DFT results

adsorbed HCOO on Ru(0001) (cyclopentadienyl precoverage 1.9 nm⁻²), periodic surface cell of 1.59 square nanometres / rev-vdW-DF2 / smallest bond length between O of the adsorbate and Ru of the surface 2.13 Å / maximum O-C bond length within the adsorbate 1.27 Å / d(C–H) in the adsorbate 1.11 Å